Simulation summary

Q: What does r²SCAN+rVV10 give for the reaction O-H* + MoOCl4 → O-MoOCl3* + HCl at a full inhibitor layer of acetic acid (bound by AcOH + OH* → C2H3O2* + H2O; 3.4 per nm²), less one molecule per cell, on amorphous SiO2 with 4.1 OH per nm² (1.45 nm² cell) (remark: one patch of a glass that a learned potential made; the slab has a lower form)?
A: The reacting H···Cl separation at the transition state is 1.49 Å, the reacting Mo···O separation at the transition state is 2.05 Å, the reacting O···H separation at the transition state is 1.30 Å and the reacting Mo···Cl separation at the transition state is 2.74 Å.